PET-MAD-S 1.6 (machine-learned potential) predicts that Ge8SSe3Te4 in R-3m has a polycrystalline shear modulus in the Voigt-Reuss-Hill approximation of 36.74 GPa, an E_Hill of 90.20 GPa, a C11 of 102.4 GPa, a C12 of 26.98 GPa, a C13 of 38.28 GPa and a C33 of 85.04 GPa.
GGA-PBEsol predicts that GeTiO3 in R-3 has a polycrystalline shear modulus in the Voigt-Reuss-Hill approximation of 20.92 GPa, an E_Hill of 53.15 GPa, a C11 of 195.9 GPa, a C12 of 57.40 GPa and a C13 of 6.16 GPa.
PET-MAD-S 1.6 (machine-learned potential) gives YCu2Si in P6_3/mmc a polycrystalline shear modulus in the Voigt-Reuss-Hill approximation of 66.24 GPa, an E_Hill of 165.1 GPa, a C11 of 220.4 GPa, a C12 of 81.76 GPa, a C13 of 65.76 GPa and a C33 of 137.7 GPa.
PET-OMAD-S (machine-learned potential) predicts that scheelite SrWO4 in I4_1/a has a polycrystalline shear modulus in the Voigt-Reuss-Hill approximation of 30.20 GPa, an E_Hill of 79.14 GPa, a C11 of 116.5 GPa, a C12 of 64.19 GPa, a C13 of 42.61 GPa and a C33 of 100.7 GPa.
PET-OMAD-S (machine-learned potential) gives In3AlN2Sb2 in Cm a polycrystalline shear modulus in the Voigt-Reuss-Hill approximation of 24.09 GPa, an E_Hill of 64.06 GPa, a maximum phonon frequency at Γ (simulation cell) of 676.8 cm-1, a VRH Poisson's ratio of 0.330, a v_L (polycrystal) of 3.915 km s⁻¹ and a shear sound speed (polycrystalline) of 1.974 km s⁻¹.
PET-OMat-S (machine-learned potential) gives IrZnGa in P-62m a polycrystalline shear modulus in the Voigt-Reuss-Hill approximation of 47.45 GPa, an E_Hill of 128.7 GPa, a C11 of 228.4 GPa, a C12 of 157.8 GPa, a C13 of 91.95 GPa and a C33 of 217.8 GPa.
PET-MAD-S 1.6 (machine-learned potential) gives K2MgI4 in I4/mmm a polycrystalline shear modulus in the Voigt-Reuss-Hill approximation of 6.76 GPa, an E_Hill of 17.50 GPa, a C11 of 27.44 GPa, a C12 of 5.29 GPa, a C13 of 9.16 GPa and a C33 of 26.44 GPa.
r²SCAN gives InGa3P2Sb2 in P-4m2 a polycrystalline shear modulus in the Voigt-Reuss-Hill approximation of 37.23 GPa, an E_Hill of 93.53 GPa, a C11 of 121.1 GPa, a C12 of 23.60 GPa and a C13 of 45.90 GPa.
PET-OMat-S (machine-learned potential) predicts that Ga3Al3As4Sb2 in Cm has a polycrystalline shear modulus in the Voigt-Reuss-Hill approximation of 33.47 GPa, an E_Hill of 83.40 GPa, a maximum phonon frequency at Γ (simulation cell) of 347.8 cm-1, a VRH Poisson's ratio of 0.246, an empirical-model Hv of 5.054 GPa and a v_L (polycrystal) of 4.713 km s⁻¹.
PET-MAD-S 1.6 (machine-learned potential) gives Hg3ZnSe4 in I-42m a polycrystalline shear modulus in the Voigt-Reuss-Hill approximation of 16.75 GPa, an E_Hill of 45.21 GPa, a C11 of 62.90 GPa, a C12 of 43.72 GPa, a C13 of 43.76 GPa and a C33 of 62.41 GPa.
PET-MAD-S 1.6 (machine-learned potential) predicts that KPd2P2 in I4/mmm has a polycrystalline shear modulus in the Voigt-Reuss-Hill approximation of 19.59 GPa, an E_Hill of 48.63 GPa, a C11 of 87.45 GPa, a C12 of 13.60 GPa, a C13 of 15.10 GPa and a C33 of 38.45 GPa.
GGA-PBEsol predicts that Ba2AuAs in Fm-3m has a polycrystalline shear modulus in the Voigt-Reuss-Hill approximation of 23.63 GPa, an E_Hill of 59.54 GPa, a C11 of 78.66 GPa, a C12 of 22.71 GPa and a C44 of 21.10 GPa.
PET-OMAD-S (machine-learned potential) gives Cu2ZnAsS4 in I-42m a polycrystalline shear modulus in the Voigt-Reuss-Hill approximation of 18.13 GPa, an E_Hill of 50.48 GPa, a C11 of 99.23 GPa, a C12 of 67.47 GPa, a C13 of 67.42 GPa and a C33 of 97.55 GPa.
MACE-MPA-0 (machine-learned potential) gives SrV2O6 in C2/m a polycrystalline shear modulus in the Voigt-Reuss-Hill approximation of 14.65 GPa, an E_Hill of 40.38 GPa, a VRH Poisson's ratio of 0.378, a v_L (polycrystal) of 4.996 km s⁻¹, a shear sound speed (polycrystalline) of 2.209 km s⁻¹ and a Debye characteristic temperature from elastic data of 285.7 K.
PET-MAD-S 1.6+D3(BJ) (machine-learned potential) gives Fr2AgAsCl6 in Fm-3m a polycrystalline shear modulus in the Voigt-Reuss-Hill approximation of 17.52 GPa, an E_Hill of 45.29 GPa, a C11 of 65.87 GPa, a C12 of 21.65 GPa, a C44 of 14.99 GPa and a VRH Poisson's ratio of 0.293.
PET-MAD-S 1.6+D3(BJ) (machine-learned potential) predicts that HfZrRh2Sb2 in R3m has a polycrystalline shear modulus in the Voigt-Reuss-Hill approximation of 64.62 GPa, an E_Hill of 168.7 GPa, a C11 of 232.4 GPa, a C12 of 102.5 GPa, a C13 of 99.15 GPa and a C33 of 233.8 GPa.
MACE-MPA-0 (machine-learned potential) gives Ga5In3Sb8 in P3m1 a polycrystalline shear modulus in the Voigt-Reuss-Hill approximation of 22.60 GPa, an E_Hill of 58.15 GPa, a C11 of 76.24 GPa, a C12 of 33.92 GPa, a C13 of 24.71 GPa and a C33 of 89.76 GPa.
GGA-PBEsol gives BaMgBiF in P4/nmm a polycrystalline shear modulus in the Voigt-Reuss-Hill approximation of 23.72 GPa, an E_Hill of 59.36 GPa, a C11 of 84.52 GPa, a C12 of 18.55 GPa and a C13 of 29.29 GPa.
PET-MAD-S 1.6 (machine-learned potential) predicts that Cs5AgBr4 in I4/mmm has a polycrystalline shear modulus in the Voigt-Reuss-Hill approximation of 5.19 GPa, an E_Hill of 13.28 GPa, a C11 of 16.61 GPa, a C12 of 11.09 GPa, a C13 of 2.50 GPa and a C33 of 25.03 GPa.
Hartree-Fock gives CsK3Ag2Sb2 in Pm a polycrystalline shear modulus in the Voigt-Reuss-Hill approximation of 6.17 GPa, an E_Hill of 16.06 GPa, a maximum phonon frequency at Γ (simulation cell) of 164.3 cm-1, an alloy formation enthalpy from the Cmcm parent compounds K2AgSb and Cs2AgSb of 15.53 meV atom⁻¹, a VRH Poisson's ratio of 0.301 and a v_L (polycrystal) of 2.515 km s⁻¹.
r²SCAN predicts that MnAlSi in I4mm has a polycrystalline shear modulus in the Voigt-Reuss-Hill approximation of 153.7 GPa, an E_Hill of 362.4 GPa, a C11 of 342.8 GPa, a C12 of 110.2 GPa and a C13 of 120.0 GPa.
PET-OMAD-S (machine-learned potential) predicts that CdZn5Se2Te4 in P3m1 has a polycrystalline shear modulus in the Voigt-Reuss-Hill approximation of 21.53 GPa, an E_Hill of 56.54 GPa, a C11 of 79.88 GPa, a C12 of 38.20 GPa, a C13 of 30.47 GPa and a C33 of 96.21 GPa.
r²SCAN predicts that chalcopyrite MgGeAs2 has a polycrystalline shear modulus in the Voigt-Reuss-Hill approximation of 29.46 GPa, an E_Hill of 75.98 GPa, a C11 of 92.61 GPa, a C12 of 44.29 GPa, a C13 of 48.78 GPa and a C33 of 74.71 GPa.
GGA-PBEsol gives Cd2HgS2Te in I-4m2 a polycrystalline shear modulus in the Voigt-Reuss-Hill approximation of 15.18 GPa, an E_Hill of 41.58 GPa, a C11 of 80.84 GPa, a C12 of 33.54 GPa, a C13 of 46.67 GPa and a C33 of 61.67 GPa.
EAM (force field) predicts that MoPd3 in I4/mmm has a polycrystalline shear modulus in the Voigt-Reuss-Hill approximation of 31.46 GPa, an E_Hill of 88.14 GPa, a C11 of 165.5 GPa, a C12 of 138.1 GPa, a C13 of 139.2 GPa and a C33 of 167.7 GPa.
GGA-PBEsol predicts that La2CN2O2 in P-3m1 has a polycrystalline shear modulus in the Voigt-Reuss-Hill approximation of 23.06 GPa, an E_Hill of 64.52 GPa, a C11 of 162.8 GPa, a C12 of 77.65 GPa and a C13 of 76.31 GPa.
GGA-PBEsol predicts that Cs3RbN6Br2 in P4 has a polycrystalline shear modulus in the Voigt-Reuss-Hill approximation of 8.61 GPa, an E_Hill of 22.00 GPa, a C11 of 28.71 GPa, a C12 of 12.91 GPa and a C13 of 9.10 GPa.
SevenNet-l3i5 (machine-learned potential) predicts that CaTlInBr4 in Cm has a polycrystalline shear modulus in the Voigt-Reuss-Hill approximation of 4.49 GPa, an E_Hill of 11.45 GPa, a maximum phonon frequency at Γ (simulation cell) of 180.2 cm-1, an alloy formation enthalpy from the C2/m parent compounds CaTl2Br4 and CaIn2Br4 of 2.726 meV atom⁻¹, a VRH Poisson's ratio of 0.276 and a v_L (polycrystal) of 1.827 km s⁻¹.
MACE-MPA-0 (machine-learned potential) predicts that Cs2CaCd2Te4 in C2/m has a polycrystalline shear modulus in the Voigt-Reuss-Hill approximation of 9.31 GPa, an E_Hill of 23.18 GPa, a VRH Poisson's ratio of 0.245, a v_L (polycrystal) of 2.397 km s⁻¹, a shear sound speed (polycrystalline) of 1.394 km s⁻¹ and a Debye characteristic temperature from elastic data of 134.5 K.
PET-OMAD-S (machine-learned potential) gives TiNbCu2Si4 in P4mm a polycrystalline shear modulus in the Voigt-Reuss-Hill approximation of 86.36 GPa, an E_Hill of 215.7 GPa, a C11 of 235.8 GPa, a C12 of 129.1 GPa, a C13 of 91.63 GPa and a C33 of 204.2 GPa.
MACE-MPA-0 (machine-learned potential) predicts that NaGeSb in P3m1 has a polycrystalline shear modulus in the Voigt-Reuss-Hill approximation of 11.73 GPa, an E_Hill of 31.11 GPa, a C11 of 58.33 GPa, a C12 of 20.09 GPa, a C13 of 21.87 GPa and a C33 of 33.22 GPa.
MACE-MPA-0 (machine-learned potential) predicts that Ga2BiSbO8 in Immm has a polycrystalline shear modulus in the Voigt-Reuss-Hill approximation of 79.89 GPa, an E_Hill of 206.9 GPa, a VRH Poisson's ratio of 0.295, a v_L (polycrystal) of 6.256 km s⁻¹, a shear sound speed (polycrystalline) of 3.374 km s⁻¹ and a Debye characteristic temperature from elastic data of 492.6 K.